Computed values

Crystal; Space group; System; Method; Remark; Result
BaHBrCl; Pm; -; N12; -; "max. Γ phonon freq. (computed cell) 4420 cm-1; BaHBr2–BaHCl2 mixing energy (P2/m endmembers as reference) 11.74 meV atom⁻¹"
Ge5Si7; P3m1; -; DFT (PBEsol); -; "C13 35.85 GPa; C33 177.7 GPa; C44 52.15 GPa; ν_VRH 0.218; calculated Vickers hardness (empirical relation) 8.737 GPa; longitudinal wave speed cL in a polycrystal 6.609 km s⁻¹"
ordered AlAs0.8Sb0.2; R3m; -; DFT (PBEsol); -; compression modulus 67 GPa
TaPt; Pmma; uniaxial [001] strain of -2%; hybrid DFT (HSE06); -; lowest zone-centre optic mode frequency (negative when imaginary) 49.95 cm-1
Zr2Co2Ag; C2/m; -; DFT (PBEsol); doubtful: two programs disagree under PBEsol; total magnetic moment per atom 0.06 Bohr magnetons per atom
LiNbSeO6; R3; -; DFT (r2SCAN); doubtful: two programs disagree under PBEsol; hole conductivity effective mass (directional harmonic mean) 2.481 mₑ
Sn2S2SeTe; P3m1; -; r2SCAN+rVV10+SOC; -; ΔEf -0.39 eV per atom
Nb3Co2In3; P-62m; -; DFT (PBEsol); without LO-TO splitting; highest optical phonon frequency at Γ 215 cm-1
BaPbWO6; P312; -; DFT (LDA); doubtful: it includes the strain energy of another functional's geometry; ΔEf -2.27 eV per atom
beta-FeB; Pnma; -; PBEsol+DMFT; -; "max. long-lived d moment (PM state) 0.915 μ_B; largest instantaneous d-shell magnetic moment 1.911 μ_B; quasiparticle mass enhancement 2.311"
ordered Zn0.5Cd0.5SnO3; R3; -; DFT (r2SCAN); -; "lowest zone-centre optic mode frequency (negative when imaginary) 98.91 cm-1; mean electronic dielectric constant ε∞ 4.450; long-wavelength refractive index n∞ averaged over polarisation directions 2.110"
TiMo3CN; Imm2; -; MS-B86bl; -; D(E) averaged from about 0.2 eV below to about 0.2 eV above EF 0.477 states/eV per atom